Compound, Case, Functional, Remark, Nuclear quadrupole coupling constant C_Q of ¹⁷O [MHz]
amorphous InGaZnO4 of low density (5.53 g/cm³), "O atom (bonded to 1 In, 1 Ga and 2 Zn; 3.83 Å from the defect) at an O vacancy holding one H (charge -1; as H on metal; the missing O was bonded to 3 In and 1 Zn; nearest metals In at 1.7 Å, Zn at 2.0 Å, In at 2.5 Å, In at 2.7 Å and In at 2.8 Å)", LAK on r2SCAN geometries, "such values missed their lab check; a learned potential made the glass; it may ionize in a larger cell; metals trap two of the electrons, and in HSE06 such forms are almost never as stable as charge +1", 2.08